(0001)-oriented beta-tin nitride surface, 3.4 Å film | GGA-PBEsol | mean distance to the nearest neighbour: 2.017 Å | distance between the film's outermost nuclei: 3.012 Å | shortest distance between two atoms: 2.003 Å
monoclinic AlNbN₂Br₂ (space group Pm, monoclinic), sheet, 2 layers | PBE+D3(BJ) | mean distance to the nearest neighbour: 2.190 Å | height between the outermost atoms: 8.295 Å | mean spacing of the layers: 5.654 Å
Al3NPAs (space group P3m1), (11-20) surface, 7.3 Å film | r2SCAN meta-GGA | mean distance to the nearest neighbour: 2.100 Å | distance between the film's outermost nuclei: 6.571 Å | shortest distance between two atoms: 1.809 Å
(110)-oriented alpha-thorium disilicide surface, 7.2 Å film | r2SCAN meta-GGA | mean distance to the nearest neighbour: 2.616 Å | distance between the film's outermost nuclei: 5.955 Å | shortest distance between two atoms: 2.354 Å
trigonal Ge₂Sc₂S₅ (space group P-3m1, trigonal), sheet, 2 layers | rev-vdW-DF2 | mean distance to the nearest neighbour: 2.595 Å | height between the outermost atoms: 27.29 Å | mean spacing of the layers: 15.16 Å
orthorhombic NaTaO₃ (sodium tantalate) (space group Cmcm, orthorhombic), (100) slab, 10.8 Å film | GGA-PBE | mean distance to the nearest neighbour: 1.978 Å | distance between the film's outermost nuclei: 9.778 Å | shortest distance between two atoms: 1.791 Å
monoclinic ordered InSe₀.₇₅S₀.₂₅ (space group C2/m, monoclinic), sheet, 1 layer | r²SCAN+D3(BJ) | mean distance to the nearest neighbour: 2.600 Å | height between the outermost atoms: 5.378 Å | lattice constant a: 3.978 Å | lattice constant b: 6.884 Å
monoclinic HfTiS₂Se₂ (space group P2/m, monoclinic), sheet, 1 layer | r²SCAN+D3(BJ) | mean distance to the nearest neighbour: 2.500 Å | height between the outermost atoms: 3.120 Å | lattice constant a: 3.596 Å | lattice constant b: 6.222 Å
alpha-Bi2Pd (space group C2/m), (001) surface, 22.4 Å film | GGA-PBE | mean distance to the nearest neighbour: 2.857 Å | distance between the film's outermost nuclei: 20.06 Å | shortest distance between two atoms: 2.814 Å
NiFe, (101) film, about 8 Å thick, with Mn for the outermost Fe | GGA-PBE | mean distance to the nearest neighbour: 2.478 Å | height between the outermost atoms: 6.375 Å | distance from a replaced site to the nearest atom of the rest of the film: 2.519 Å
MoReS4 (space group Pm), sheet, 1 layer | r²SCAN+D3(BJ) | mean distance to the nearest neighbour: 2.384 Å | height between the outermost atoms: 3.233 Å | lattice constant a: 3.140 Å | lattice constant b: 5.541 Å
In2PAs (space group P3m1), (11-20) surface, 4.3 Å film | GGA-PBE | mean distance to the nearest neighbour: 2.540 Å | distance between the film's outermost nuclei: 2.806 Å | shortest distance between two atoms: 2.509 Å
monoclinic ordered In₀.₅Ga₀.₅Se (space group Cm, monoclinic), sheet, 1 layer | PBE+D3(BJ) | mean distance to the nearest neighbour: 2.535 Å | height between the outermost atoms: 5.332 Å | lattice constant a: 3.895 Å | lattice constant b: 6.775 Å
(11-20)-oriented hexagonal ordered NiSe₀.₅S₀.₅ surface (space group P-6m2, hexagonal), 7.1 Å film | GGA-PBE | mean distance to the nearest neighbour: 2.254 Å | distance between the film's outermost nuclei: 7.524 Å | shortest distance between two atoms: 2.208 Å
LiPd₂Sn, (110) film, about 9 Å thick, with Ga for the outermost Sn | GGA-PBE | mean distance to the nearest neighbour: 2.620 Å | height between the outermost atoms: 6.925 Å | distance from a replaced site to the nearest atom of the rest of the film: 2.624 Å
(100)-oriented tetragonal In₂AlSb₃ surface (space group I-4m2, tetragonal), 4.5 Å film | GGA-PBEsol | mean distance to the nearest neighbour: 2.714 Å | distance between the film's outermost nuclei: 3.650 Å | shortest distance between two atoms: 2.625 Å
(11-20)-oriented rhombohedral MgSnAs₂ surface (space group R3m, rhombohedral), 6.4 Å film | GGA-PBEsol | mean distance to the nearest neighbour: 2.555 Å | distance between the film's outermost nuclei: 4.962 Å | shortest distance between two atoms: 2.499 Å
Ni (nickel), (001) slab, 21.1 Å film | GGA-PBE | mean distance to the nearest neighbour: 2.472 Å | distance between the film's outermost nuclei: 19.24 Å | shortest distance between two atoms: 2.441 Å
CaMg2Sb2 (space group P-3m1), (10-11) surface, 7.1 Å film | r2SCAN meta-GGA | mean distance to the nearest neighbour: 2.815 Å | distance between the film's outermost nuclei: 6.649 Å | shortest distance between two atoms: 2.705 Å
Na3YCl6 (space group R-3), (11-20) surface, 7.0 Å film | GGA-PBEsol | mean distance to the nearest neighbour: 2.575 Å | distance between the film's outermost nuclei: 6.137 Å | shortest distance between two atoms: 2.510 Å
(11-20)-oriented rhombohedral MgS₂ surface (space group R-3m, rhombohedral), 21.9 Å film | r2SCAN meta-GGA | mean distance to the nearest neighbour: 2.244 Å | distance between the film's outermost nuclei: 19.79 Å | shortest distance between two atoms: 2.078 Å
monoclinic ZrSnS₂Se₂ (space group P2/m, monoclinic), sheet, 3 layers | PBE+D3(BJ) | mean distance to the nearest neighbour: 2.616 Å | height between the outermost atoms: 15.07 Å | mean spacing of the layers: 5.911 Å
(010)-oriented wurtzite-derived zinc silicon nitride surface, 12.6 Å film | GGA-PBE | mean distance to the nearest neighbour: 1.802 Å | distance between the film's outermost nuclei: 11.51 Å | shortest distance between two atoms: 1.663 Å
Nb2C (space group P-3m1), (11-20) surface, 7.8 Å film | GGA-PBE | mean distance to the nearest neighbour: 2.119 Å | distance between the film's outermost nuclei: 6.098 Å | shortest distance between two atoms: 2.083 Å